Calculated properties

1. CH₃NH₂ adsorbed on Al-terminated theta-CuAl₂(001): detailed balance with unit sticking on optB88-vdW//rev-vdW-DF2 (remark: the same calculation in rev-vdW-DF2 missed its lab check on binding energies) log10 of the desorption rate constant in s⁻¹ (200 °C) 5.3, log10 of the desorption rate constant in s⁻¹ (300 °C) 7.2, log10 of the desorption rate constant in s⁻¹ (400 °C) 8.5
2. Ti(N(CH3)2)2Cl2 adsorbed on N/Ti-terminated TiN(100): detailed balance with unit sticking on optB88-vdW//rev-vdW-DF2 (remark: the same calculation in rev-vdW-DF2 missed its lab check on binding energies) log10 of the desorption rate constant in s⁻¹ (200 °C) -15.3, log10 of the desorption rate constant in s⁻¹ (300 °C) -8.7, log10 of the desorption rate constant in s⁻¹ (400 °C) -4.2
3. BH₂OC(CH₃)(CHC(CH₃)(O)) adsorbate on Co(0001): detailed balance with unit sticking on r2SCAN+rVV10//rev-vdW-DF2 (remark: the same calculation in rev-vdW-DF2 missed its lab check on binding energies) log10 of the desorption rate constant in s⁻¹ (200 °C) -1.8, log10 of the desorption rate constant in s⁻¹ (300 °C) 1.9, log10 of the desorption rate constant in s⁻¹ (400 °C) 4.4
4. CH₃NH₂* on Si-terminated TiSi(210) (cell axes b < c < a): detailed balance with unit sticking on RPBE//rev-vdW-DF2 (remark: the same calculation in rev-vdW-DF2 missed its lab check on binding energies) log10 of the desorption rate constant in s⁻¹ (200 °C) 9.1, log10 of the desorption rate constant in s⁻¹ (300 °C) 10.3, log10 of the desorption rate constant in s⁻¹ (400 °C) 11.1
5. TaI4 adsorbed on Si-terminated TaSi2(10-12): detailed balance with unit sticking on r2SCAN+rVV10//rev-vdW-DF2 (remark: the same calculation in rev-vdW-DF2 missed its lab check on binding energies) log10 of the desorption rate constant in s⁻¹ (200 °C) -21.7, log10 of the desorption rate constant in s⁻¹ (300 °C) -14.8, log10 of the desorption rate constant in s⁻¹ (400 °C) -10.0
6. Al(EtCp)I2 adsorbed on Al/Co-terminated CoAl(110): detailed balance with unit sticking on RPBE//rev-vdW-DF2 (remark: the same calculation in rev-vdW-DF2 missed its lab check on binding energies; a bond is so stretched that an adsorbate may be little more than its pieces; some starts fell apart, so it may be short-lived) log10 of the desorption rate constant in s⁻¹ (200 °C) 1.6, log10 of the desorption rate constant in s⁻¹ (300 °C) 4.7, log10 of the desorption rate constant in s⁻¹ (400 °C) 6.9
7. WO₂Cl₂ surface species on an WSi₂(112) slab (tetragonal, Si-terminated): detailed balance with unit sticking on RPBE//rev-vdW-DF2 (remark: the same calculation in rev-vdW-DF2 missed its lab check on binding energies) log10 of the desorption rate constant in s⁻¹ (200 °C) 3.5, log10 of the desorption rate constant in s⁻¹ (300 °C) 6.0, log10 of the desorption rate constant in s⁻¹ (400 °C) 7.7
8. TaI₃ adsorbate on an ε-TaN(101̄1) slab with N termination: detailed balance with unit sticking on r2SCAN+rVV10//rev-vdW-DF2 (remark: the same calculation in rev-vdW-DF2 missed its lab check on binding energies; some starts fell apart, so it may be short-lived) log10 of the desorption rate constant in s⁻¹ (200 °C) -53.3, log10 of the desorption rate constant in s⁻¹ (300 °C) -40.7, log10 of the desorption rate constant in s⁻¹ (400 °C) -31.9
9. Ru(tmm)(CO)3 adsorbed on Ru(0001), tmm: trimethylenemethane: detailed balance with unit sticking on r2SCAN+rVV10//rev-vdW-DF2 (remark: the same calculation in rev-vdW-DF2 missed its lab check on binding energies; some starts fell apart, so it may be short-lived) log10 of the desorption rate constant in s⁻¹ (200 °C) -24.7, log10 of the desorption rate constant in s⁻¹ (300 °C) -17.2, log10 of the desorption rate constant in s⁻¹ (400 °C) -12.0
10. AlClI₂ on Al/Rh-terminated RhAl(110): detailed balance with unit sticking on RPBE//rev-vdW-DF2 (remark: the same calculation in rev-vdW-DF2 missed its lab check on binding energies; a pose with a barely broken bond is lower; some starts fell apart, so it may be short-lived) log10 of the desorption rate constant in s⁻¹ (200 °C) 3.9, log10 of the desorption rate constant in s⁻¹ (300 °C) 6.2, log10 of the desorption rate constant in s⁻¹ (400 °C) 7.7
11. Rh(EtCp)(CO)2 adsorbed on Rh(111): detailed balance with unit sticking on rev-vdW-DF2 (remark: this method missed its lab check on binding energies) log10 of the desorption rate constant in s⁻¹ (200 °C) -16.7, log10 of the desorption rate constant in s⁻¹ (300 °C) -10.5, log10 of the desorption rate constant in s⁻¹ (400 °C) -6.3
12. SiClF₃(ads) on NbSi₂(101̄2) with Si termination: detailed balance with unit sticking on rev-vdW-DF2 (remark: this method missed its lab check on binding energies) log10 of the desorption rate constant in s⁻¹ (200 °C) 13.3, log10 of the desorption rate constant in s⁻¹ (300 °C) 13.6, log10 of the desorption rate constant in s⁻¹ (400 °C) 13.8
13. Al(CH₃)₂Cl on Ni(111): detailed balance with unit sticking on r2SCAN+rVV10//rev-vdW-DF2 (remark: the same calculation in rev-vdW-DF2 missed its lab check on binding energies; a bond is so stretched that an adsorbate may be little more than its pieces; a pose with a barely broken bond is lower; some starts fell apart, so it may be short-lived) log10 of the desorption rate constant in s⁻¹ (200 °C) -1.8, log10 of the desorption rate constant in s⁻¹ (300 °C) 1.5, log10 of the desorption rate constant in s⁻¹ (400 °C) 3.7
14. Al(N(CH3)2)2(MeCp) adsorbed on Al/Sc-terminated Al3Sc(111): detailed balance with unit sticking on optB88-vdW//rev-vdW-DF2 (remark: the same calculation in rev-vdW-DF2 missed its lab check on binding energies) log10 of the desorption rate constant in s⁻¹ (200 °C) -2.9, log10 of the desorption rate constant in s⁻¹ (300 °C) 1.3, log10 of the desorption rate constant in s⁻¹ (400 °C) 4.1
15. adsorbed SiCl₃N(C(CH₃)(NCH₃))(CH₃) on δ-Ni₂Si(100) (Ni termination, lattice parameters b < a < c): detailed balance with unit sticking on optB88-vdW//rev-vdW-DF2 (remark: the same calculation in rev-vdW-DF2 missed its lab check on binding energies; a lower, chelated state may have been missed; some starts fell apart, so it may be short-lived) log10 of the desorption rate constant in s⁻¹ (200 °C) 3.3, log10 of the desorption rate constant in s⁻¹ (300 °C) 6.1, log10 of the desorption rate constant in s⁻¹ (400 °C) 8.0
16. RhF4 adsorbed on Si-terminated MnP-type RhSi(011) (axes b < a < c): detailed balance with unit sticking on RPBE//rev-vdW-DF2 (remark: the same calculation in rev-vdW-DF2 missed its lab check on binding energies) log10 of the desorption rate constant in s⁻¹ (200 °C) -30.1, log10 of the desorption rate constant in s⁻¹ (300 °C) -21.7, log10 of the desorption rate constant in s⁻¹ (400 °C) -15.9
17. MoOCl(ads) on Mo₃Si(110) with Si termination: detailed balance with unit sticking on optB88-vdW//rev-vdW-DF2 (remark: the same calculation in rev-vdW-DF2 missed its lab check on binding energies) log10 of the desorption rate constant in s⁻¹ (200 °C) -35.0, log10 of the desorption rate constant in s⁻¹ (300 °C) -25.7, log10 of the desorption rate constant in s⁻¹ (400 °C) -19.2
18. AlH3(N(CH3)3) adsorbed on Al-terminated RuAl(100): detailed balance with unit sticking on optB88-vdW//rev-vdW-DF2 (remark: the same calculation in rev-vdW-DF2 missed its lab check on binding energies) log10 of the desorption rate constant in s⁻¹ (200 °C) -3.0, log10 of the desorption rate constant in s⁻¹ (300 °C) 0.7, log10 of the desorption rate constant in s⁻¹ (400 °C) 3.2
19. SiClF₃(ads) on CoSi₂(111) with Si termination: detailed balance with unit sticking on r2SCAN+rVV10//rev-vdW-DF2 (remark: the same calculation in rev-vdW-DF2 missed its lab check on binding energies) log10 of the desorption rate constant in s⁻¹ (200 °C) 13.1, log10 of the desorption rate constant in s⁻¹ (300 °C) 13.4, log10 of the desorption rate constant in s⁻¹ (400 °C) 13.7
20. AlH(CH₃)Cl on Al/Ir-terminated IrAl(110): detailed balance with unit sticking on rev-vdW-DF2 (remark: this method missed its lab check on binding energies; a bond is so stretched that an adsorbate may be little more than its pieces) log10 of the desorption rate constant in s⁻¹ (200 °C) -14.3, log10 of the desorption rate constant in s⁻¹ (300 °C) -8.8, log10 of the desorption rate constant in s⁻¹ (400 °C) -5.0
21. AlH2Cp adsorbed on Al/Ni-terminated NiAl(110): detailed balance with unit sticking on rev-vdW-DF2 (remark: this method missed its lab check on binding energies; some starts fell apart, so it may be short-lived) log10 of the desorption rate constant in s⁻¹ (200 °C) -4.6, log10 of the desorption rate constant in s⁻¹ (300 °C) -0.9, log10 of the desorption rate constant in s⁻¹ (400 °C) 1.7
22. atomic Br adsorbed on Mo/N-terminated β-Mo2N(001): detailed balance with unit sticking on RPBE//rev-vdW-DF2 (remark: the same calculation in rev-vdW-DF2 missed its lab check on binding energies) log10 of the desorption rate constant in s⁻¹ (200 °C) -20.9, log10 of the desorption rate constant in s⁻¹ (300 °C) -14.8, log10 of the desorption rate constant in s⁻¹ (400 °C) -10.6
23. CpH adsorbed on Si-terminated PtSi(011) (axes b < a < c): detailed balance with unit sticking on optB88-vdW//rev-vdW-DF2 (remark: the same calculation in rev-vdW-DF2 missed its lab check on binding energies) log10 of the desorption rate constant in s⁻¹ (200 °C) -4.0, log10 of the desorption rate constant in s⁻¹ (300 °C) -0.1, log10 of the desorption rate constant in s⁻¹ (400 °C) 2.5
24. cyclo[CH(SiCl3)CHCHCHCH] adsorbed on Sc/Si-terminated ScSi(010) (axes c < a < b): detailed balance with unit sticking on r2SCAN+rVV10//rev-vdW-DF2 (remark: the same calculation in rev-vdW-DF2 missed its lab check on binding energies; some starts fell apart, so it may be short-lived) log10 of the desorption rate constant in s⁻¹ (200 °C) -2.3, log10 of the desorption rate constant in s⁻¹ (300 °C) 1.2, log10 of the desorption rate constant in s⁻¹ (400 °C) 3.6
25. BH₂Br on Mo(321): detailed balance with unit sticking on rev-vdW-DF2 (remark: this method missed its lab check on binding energies; some starts fell apart, so it may be short-lived) log10 of the desorption rate constant in s⁻¹ (200 °C) -14.1, log10 of the desorption rate constant in s⁻¹ (300 °C) -8.7, log10 of the desorption rate constant in s⁻¹ (400 °C) -4.9
26. CH₃NH₂(ads) on Al₃Ti(110) with Al termination: detailed balance with unit sticking on r2SCAN+rVV10//rev-vdW-DF2 (remark: the same calculation in rev-vdW-DF2 missed its lab check on binding energies) log10 of the desorption rate constant in s⁻¹ (200 °C) 5.2, log10 of the desorption rate constant in s⁻¹ (300 °C) 7.1, log10 of the desorption rate constant in s⁻¹ (400 °C) 8.4
27. cyclo[C(CHCH₃)CHCHCHCH] surface species on iridium (111): detailed balance with unit sticking on optB88-vdW//rev-vdW-DF2 (remark: the same calculation in rev-vdW-DF2 missed its lab check on binding energies) log10 of the desorption rate constant in s⁻¹ (200 °C) -16.8, log10 of the desorption rate constant in s⁻¹ (300 °C) -10.5, log10 of the desorption rate constant in s⁻¹ (400 °C) -6.0
28. SiCl₃I* on Si-terminated HfSi(210) (cell axes b < c < a): detailed balance with unit sticking on RPBE//rev-vdW-DF2 (remark: the same calculation in rev-vdW-DF2 missed its lab check on binding energies; an adsorbate has partly split) log10 of the desorption rate constant in s⁻¹ (200 °C) 9.1, log10 of the desorption rate constant in s⁻¹ (300 °C) 10.3, log10 of the desorption rate constant in s⁻¹ (400 °C) 11.2
29. CH3CH(CH3)CH3 adsorbed on Al-terminated Al3Ta(110): detailed balance with unit sticking on r2SCAN+rVV10//rev-vdW-DF2 (remark: the same calculation in rev-vdW-DF2 missed its lab check on binding energies) log10 of the desorption rate constant in s⁻¹ (200 °C) 12.0, log10 of the desorption rate constant in s⁻¹ (300 °C) 12.4, log10 of the desorption rate constant in s⁻¹ (400 °C) 12.7
30. HF(ads) on hex. MoSi₂(101̄1) (Si-term.): detailed balance with unit sticking on rev-vdW-DF2 (remark: this method missed its lab check on binding energies) log10 of the desorption rate constant in s⁻¹ (200 °C) 11.6, log10 of the desorption rate constant in s⁻¹ (300 °C) 11.9, log10 of the desorption rate constant in s⁻¹ (400 °C) 12.1
31. Ti(N(CH3)2)3Cp adsorbed on Si-terminated C49-TiSi2(021) (axes a < c < b): detailed balance with unit sticking on r2SCAN+rVV10//rev-vdW-DF2 (remark: the same calculation in rev-vdW-DF2 missed its lab check on binding energies) log10 of the desorption rate constant in s⁻¹ (200 °C) 6.9, log10 of the desorption rate constant in s⁻¹ (300 °C) 9.2, log10 of the desorption rate constant in s⁻¹ (400 °C) 10.9
32. HI adsorbed on Al-terminated γ-TiAl(110): detailed balance with unit sticking on rev-vdW-DF2 (remark: this method missed its lab check on binding energies) log10 of the desorption rate constant in s⁻¹ (200 °C) 11.8, log10 of the desorption rate constant in s⁻¹ (300 °C) 12.2, log10 of the desorption rate constant in s⁻¹ (400 °C) 12.4